First-principles data

Within PBEsol, the band of the O-H stretch of weakly hydrogen-bonded OH bonded to Hf and two La (one mode per cell) at the reacting site before the step O-H* + O-HfCl3* → (O)2HfCl2* + HCl (earlier: HfCl4 binds at O-H and loses Cl as HCl) on hydroxyl-covered (0001) facet of hexagonal-phase La₂O₃ (10.0 OH/nm²) (1.2 nm² supercell) (remark: not checked against measurements; one of several forms of this termination; rough, from few k-points) is found to have an infrared intensity (per cell, summed over both in-plane directions) of 16 km/mol. Interstitial H (charge +1; at the interface; nearest its centre are H at 0.0 Å, O at 1.0 Å and In at 2.6 Å) in a stack of HfO₂ on the In-terminated InP(001) surface was studied in PBEsol on HSE06 geometries (remark: atoms' shifts narrowly missed their lab check; one small model of the interface), where its initial-state Hf 4f binding-energy shift caused by the defect (one atom 3.8 Å from the defect's centre) equals 0.16 eV and its initial-state O 1s binding-energy shift caused by the defect (one atom 3.8 Å from the defect's centre) equals 0.19 eV. Within HSE06, a cerium-on-scandium substitution in ScAl₇N₈ (Cm) (ordered phase of the alloy) (remark: a further charge may be stable; not checked against measurements) is found to have a lowest stable charge of 0.00 e. Within r2SCAN+rVV10, AlN with dual cation substitution by Be (25%) and Ge (25%) in the layered-hexagonal (h-BN-type) phase, layers held planar (0 GPa, Al₂₄Be₁₂Ge₁₂N₄₈ quasirandom supercell, single configuration) (remark: not checked against measurements) is found to have an energy relative to the wurtzite phase of 376.6 meV per formula unit. Within transition-state theory on r2SCAN+rVV10, one Al atom adsorbed on F-covered TiN(111) (1 ML F at the positions of the next N plane) (remark: this method missed its lab check on barriers; the adatom is metastable, as it's lower once it enters or rearranges the surface; an idealized termination) is found to have a rate per path of hopping in the easiest direction (25 °C) of 8.7e+10 s⁻¹. Within r2SCAN on HSE06 geometries, N on B's site in h-BN (P63/mmc) (at the measured lattice, charge -1, spin 1/2, about Cs symmetry, nucleus: B with 3 N at 1.45 to 1.48 Å, 2.5 Å from the atom with the most spin, mean of 2 alike) (remark: a lower, rearranged state exists) is found to have a quadrupole coupling eQVzz/h of ¹¹B of 3.37 MHz and a net spin on the atom (in its Voronoi cell) of 0.036 electrons. Within r²SCAN, Al_Si + H near the 4H-SiC/SiO₂ interface (polar faces) (4H-SiC(0001) Si-face/SiO₂, interface no. 1, 3.2 Å on the semiconductor side) (remark: one site in one model; not checked against measurements) is found to have a binding energy (positive if bound) relative to a free H atom (Fermi level at the VBM of 4H-SiC) of 2.74 eV, a binding energy (positive if bound) relative to a free H atom (Fermi level at mid-gap of 4H-SiC) of 1.44 eV and a binding energy (positive if bound) relative to a free H atom (Fermi level at the CBM of 4H-SiC) of 0.14 eV. Ta(NMe2)5 adsorbed on Si(111), with one Cl on each top Si atom (not dissociated, surface concentration 0.87E14 cm-2) was studied in r2SCAN+rVV10 (remark: not checked against measurements; the gap nearly closes, so it's sensitive to the cell and method), where its adsorption energy (negative if bound) equals -0.62 eV.